Calculated properties

At the WC level, the trigonal Al1 As3 Ga2(11-20) surface (P3m1, #156) (thickness t = 6.0 Å) shows a calculated lowest direct bandgap of 0.581 eV.